DFT results

Calculations on a (001)-oriented Sc2IrO6 surface [P42/mnm, #136] (film 4.7 angstroms in thickness) with MACE-MPA-0 (machine-learned potential) yield a surface energy σ of 1.46 J/m².
Calculations on a (11-20)-oriented BaTlSb surface [P63mc, #186] (film 9.7 angstroms in thickness) with PBEsol yield a surface energy σ of 0.47 J/m².
Calculations on the (0001) surface of Hf6In2N [P-3m1] (10.2 Å film) with r2SCAN+SOC (remark: doubtful: it includes the strain energy of another functional's geometry) yield a surface energy σ of 1.88 J/m².
With r2SCAN, we obtain for the (110) surface of V4CrMn [P4/mmm] (6.1 Å film) a surface energy σ of 3.20 J/m².
With PBEsol, we obtain for the (110) surface of Sc2NiIn2Sn4 [Cmmm] (12.4 Å film) a surface energy σ of 1.02 J/m².
Calculations on a (110)-oriented VN surface [I41md, #109] (film 4.7 angstroms in thickness) with r2SCAN yield a surface energy σ of 3.32 J/m².
Calculations on a (100)-oriented ScIrGa surface [Pnma, #62] (film 9.5 angstroms in thickness) with HISS (remark: doubtful: it includes the strain energy of another functional's geometry) yield a surface energy σ of 1.67 J/m².
With HSE06, we obtain for the (11-20) surface of IrB3 [P63/mmc] (5.8 Å film) (remark: doubtful: it includes the strain energy of another functional's geometry) a surface energy σ of 1.99 J/m².
Calculations on a (110)-oriented Sc4TiIr5 surface [P4/mmm, #123] (film 6.5 angstroms in thickness) with HSEsol (remark: doubtful: it includes the strain energy of another functional's geometry) yield a surface energy σ of 2.34 J/m².
With vdW-DF3-opt1, we obtain for a (100)-oriented In3GaAlSb5 surface [Imm2, #44] (film 9.0 angstroms in thickness) (remark: doubtful: it includes the strain energy of another functional's geometry) a surface energy σ of 0.54 J/m².
Calculations on a (110)-oriented Pd2GeSi surface [P4mm, #99] (film 9.6 angstroms in thickness) with PBEsol yield a surface energy σ of 0.87 J/m².
With LDA, we obtain for the (11-20) surface of Ni3Si4 [R-3m] (9.0 Å film) (remark: doubtful: it includes the strain energy of another functional's geometry) a surface energy σ of 1.95 J/m².
Calculations on a (100)-oriented Ba2SbSnP surface [P21/m, #11] (film 7.4 angstroms in thickness) with PBEsol yield a surface energy σ of 0.28 J/m².
Calculations on a (100)-oriented MoAl4 surface [I4/m, #87] (film 6.5 angstroms in thickness) with SevenNet-0 (machine-learned potential) yield a surface energy σ of 1.51 J/m².
Calculations on the (001) surface of CrAu8Ag2 [P-1] (7.6 Å film) with PBEsol (remark: not the ground state) yield a surface energy σ of 1.29 J/m².
Calculations on a (0001)-oriented Fe2Ga3 surface [P-3m1, #164] (film 19.5 angstroms in thickness) with PBEsol yield a surface energy σ of 1.85 J/m².
Calculations on a (11-20)-oriented SrIrZn2 surface [R-3m, #166] (film 4.3 angstroms in thickness) with MS-B86bl (remark: doubtful: it includes the strain energy of another functional's geometry) yield a surface energy σ of 0.87 J/m².
Calculations on a (001)-oriented NiSbTe surface [P213, #198] (film 6.3 angstroms in thickness) with LDA (remark: doubtful: it includes the strain energy of another functional's geometry) yield a surface energy σ of 0.69 J/m².
With PET-MAD-S 1.6 (machine-learned potential), we obtain for the (010) surface of Rb2Au2SeTe [Amm2] (3.5 Å film) (remark: doubtful: the cells may differ in a second way, such as a distortion that only some of them made, so their differences needn't come from the stated change) a surface energy σ of 0.20 J/m².
Calculations on a (100)-oriented NbW2Mo4 surface [Fmmm, #69] (film 7.9 angstroms in thickness) with BEEF-vdW (remark: doubtful: it includes the strain energy of another functional's geometry) yield a surface energy σ of 3.50 J/m².
Calculations on a (100)-oriented Cs2PbCl2Br2 surface [I4/mmm, #139] (film 14.0 angstroms in thickness) with PBEsol yield a surface energy σ of 0.11 J/m².
Calculations on a (110)-oriented Mn2GaGe surface [I4mm, #107] (film 5.7 angstroms in thickness) with HSE03 (remark: doubtful: it includes the strain energy of another functional's geometry) yield a surface energy σ of 0.92 J/m².
With r2SCAN+rVV10, we obtain for a (110)-oriented Hf3Fe2Cu surface [P4/mmm, #123] (film 8.7 angstroms in thickness) a surface energy σ of 2.41 J/m².
With rev-vdW-DF2, we obtain for a (100)-oriented Pd3Au3Cu2 surface [Immm, #71] (film 7.8 angstroms in thickness) (remark: doubtful: it includes the strain energy of another functional's geometry) a surface energy σ of 1.71 J/m².